DFT results

Compound  Space group  Case  Theory  Result  measured
lithium aluminate  I-42d, No. 122  -  DFT-r2SCAN  r2SCAN high-frequency relative permittivity 2.68  -
Ag1 Li1 Mg2  Fm-3m, No. 225  -  DFT-PBE  formation energy per atom -0.2 eV/atom  -
Ir1 Ni1 W1  P2_1/m, No. 11  compare: mixture  PBEsol against the same mixture  ΔE vs. competing-phase mixture (PBEsol) 30 meV atom⁻¹  -
K3MnInCl6  R-3m  -  r2SCAN+U+rVV10  average volume per atom 31 Å3/atom  -
Fe1 O3 Ru1  Pc, No. 7  -  r2SCAN+U  formation energy per atom -1.3 eV/atom  -
beryllium carbonate  Ama2, No. 40  -  an optimally tuned hybrid  calculated energy band gap 10.2 eV  -
F3 Li1 Pb1  R3c, No. 161  -  DFT-r2SCAN  formation energy per atom -2.8 eV/atom  -
MnVF6  R-3  -  r2SCAN+U  formation energy per atom -3.0 eV/atom  -
Cu2MoSe4  I-42m  -  DFT-PBE  calculated minimum direct band gap 1.20 eV  -
As4 Sm1 Zn4  P-3m1, No. 164  -  DFT-r2SCAN  formation energy per atom -0.6 eV/atom  -
B5 Mn4 Mo1  Cmcm, No. 63  -  DFT-r2SCAN  maximum local magnetic moment 2.45 Bohr magnetons; net magnetization 1.24 T; magnitude of the spin polarisation P at the Fermi energy 17 %; energy of the lowest non-ferromagnetic order relative to the ferromagnetic state 30 meV per magnetic atom  -
Cu2 F7 Li1 Pb1  Cc, No. 9  -  DFT-HSE06  formation energy per atom -2.2 eV/atom  -
Ga2 Ni3 Zn1  P-3m1, No. 164  -  DFT-r2SCAN  B0 174 GPa  -
Rb3Mn6As5  P4mm  -  r2SCAN+rVV10  average volume per atom 24 Å3/atom  -
Be7 Na4 P6  C2, No. 5  -  DFT-PBE  magnetization M 0.0 μB per atom  -
tetragonal CsN3  I4/mcm  -  r2SCAN+rVV10  magnetization M 0.0 μB per atom  -
Cu3 I3 Pd1 Te2  P3m1, No. 156  -  DFT-HSE06  calculated minimum direct band gap 0.51 eV  -
Na3 O12 P3 Sc2  Cc, No. 9  -  DFT-HSE06  calculated minimum direct band gap 6.83 eV; ρ_calc 2.89 g/cm^3; formation energy ΔEcp relative to the most competing phases -20 meV atom⁻¹  Na3 O12 P3 Sc2 (monoclinic): density = 2.81 g/cm³
cesium fluorochromate  P-1, No. 2  -  DFT-r2SCAN  ρ_calc 3.59 g/cm^3; formation energy ΔEcp relative to the most competing phases -12 meV atom⁻¹; cohesive energy 4.48 eV/atom  -
AgGaTe2  I-42d  -  r2SCAN+rVV10  B0 49 GPa  bulk modulus = 35.7 GPa (chalcopyrite)
Ge1 N6 P2 Si1  C2/c, No. 15  -  DFT-r2SCAN  calculated minimum direct band gap 1.80 eV  -
Ba2 Co1 O4  P2_1/c, No. 14  -  PBE0  calculated minimum direct band gap 3.90 eV; ρ_calc 5.54 g/cm^3  -
O6 Rb2 Si1 Te1  P-31c, No. 163  -  r2SCAN+rVV10  magnetization M 0.0 μB per atom  -
LiLu2NbO6  Pmn21  -  DFT-r2SCAN  average volume per atom 13 Å3/atom  -